First-principles data

NiAs2O6 [P42/mnm, #136] by r2SCAN+U => E_form -1.33 eV atom⁻¹
wurtzite CdO [P63mc] by r2SCAN => E_form -1.18 eV atom⁻¹; vs experiment: CdO (cubic, Fm-3m): formation enthalpy -60.86 kcal/mol (298 K)
LiAlTe2 [I-42d] by r2SCAN+rVV10 => E_form -0.83 eV atom⁻¹
indium rhenium sulfide (InReS3) [P-1, #2] by r2SCAN+rVV10 => E_form -0.66 eV atom⁻¹
lanthanum aluminum selenide (La2AlSe5) [P1, #1] by r2SCAN+rVV10 => E_form -1.79 eV atom⁻¹
Ti2Ga2N [P-3m1] by r2SCAN => E_form -1.03 eV atom⁻¹
lanthanum yttrium silicide (La3Y2Si5) [C2/m, #12] by r2SCAN => E_form -0.84 eV atom⁻¹
Li27Cr4N16 [I-43m] by PBEsol => E_form -0.67 eV atom⁻¹
MgCoCuZn2As3 [R-3m, #166] by r2SCAN+rVV10 => E_form -0.24 eV atom⁻¹
TaCO4 [C2/m, #12] by r2SCAN+rVV10 => E_form -2.21 eV atom⁻¹
Ni6Ga3GeAs2 [Pmn21] by r2SCAN => E_form -0.32 eV atom⁻¹
Li2Tl2SiTe4 [Ibam, #72] by r2SCAN+rVV10 => E_form -0.55 eV atom⁻¹
yttrium tantalum telluride (Y2TaTe5) [P-1, #2] by r2SCAN+rVV10 => E_form -1.15 eV atom⁻¹
strontium hafnium zirconium oxide (Sr4HfZrO8) [Cmmm, #65] by r2SCAN => E_form -3.41 eV atom⁻¹
potassium manganese oxide (KMn3O6) [Cmcm, #63] by r2SCAN+U+rVV10 => E_form -1.96 eV atom⁻¹
S [R-3] by r2SCAN+D4 => E_form 0.05 eV atom⁻¹; vs experiment: S (β (monoclinic), P21/c): formation enthalpy 0.3 kJ/mol
copper silicide (CuSi3) [Cmmm, #65] by r2SCAN => E_form 0.05 eV atom⁻¹
Si2Sb2Te [P21/c, #14] by r2SCAN+rVV10 => E_form 0.06 eV atom⁻¹
barium manganese fluoride (Ba2Mn2F11) [P32, #145] by r2SCAN+U => E_form -3.30 eV atom⁻¹
rocksalt scandium(III) nitride, nonmagnetic calculation by r2SCAN => E_form -2.18 eV atom⁻¹; vs experiment: ScN (NaCl type, Fm-3m): formation enthalpy -297.9 kJ/mol, or -1.544 eV/atom (298 K)
ScIrSbTe5 [P1, #1] by r2SCAN+rVV10 => E_form -0.53 eV atom⁻¹
calcium iron rhodium boride (Ca2FeRh4B4) [Fmmm, #69] by PBEsol => E_form -0.54 eV atom⁻¹
tungsten silicide (W5Si) [P4/mmm, #123] by r2SCAN => E_form 0.09 eV atom⁻¹
CsCl-type nickel monoaluminide by r2SCAN => E_form -0.68 eV atom⁻¹; vs experiment: formation enthalpy -120 kJ/mol, or -0.61 eV/atom (B2)
barium copper oxide (Ba4CuO4) [P4/nmm, #129] by r2SCAN => E_form -2.31 eV atom⁻¹
thallium tungsten oxide (Tl2WO6) [Pbca, #61] by r2SCAN => E_form -1.44 eV atom⁻¹
Cu3AgPO2 [P1, #1] by r2SCAN+rVV10 => E_form -0.79 eV atom⁻¹
intermetallic Sc3NbFe6Al2 [P3m1, #156] by r2SCAN => E_form -0.24 eV atom⁻¹
FeMoO4 (ferrous molybdate) [Cc, #9] by r2SCAN+U => E_form -1.78 eV atom⁻¹; vs experiment: FeMoO4 (phase not stated): formation enthalpy -257.5 kcal/mol (298 K)
NaVWI6 [P42/m] by HSE06 => E_form -0.67 eV atom⁻¹
Co3Ni4Pt [P-6m2] by r2SCAN => E_form -0.01 eV atom⁻¹
magnesium gallium oxide (Mg2Ga2O5) [P-3m1, #164] by r2SCAN => E_form -2.43 eV atom⁻¹